Simulation summary

* zinc monoxide, Cu at the Zn position (CuZn), charge +1, spin 1, about C1 symmetry, nucleus: Zn with 4 O at 1.95 to 2.04 Å, 3.27 Å from the atom with the most spin: DD-PBE0 on HSE06 geometries ⁶⁷Zn quadrupolar coupling constant C<sub>Q</sub> 12.1 MHz, atomic spin population (Voronoi partitioning) 0.005 electrons
* InGaZnO4 (P2/m), Al on Zn's site next to N on O's site, Ga and Zn ordered in rows, charge +1, spin 1/2, on the O site with 2 Ga and 2 Zn at a mean 2.03 Å, about Cs symmetry, nucleus: Zn with 4 O at 1.93 to 2.03 Å, 2.55 Å from the atom with the most spin: r²SCAN on HSE06 geometries ⁶⁷Zn quadrupolar coupling constant C<sub>Q</sub> 8.82 MHz, atomic spin population (Voronoi partitioning) 0.018 electrons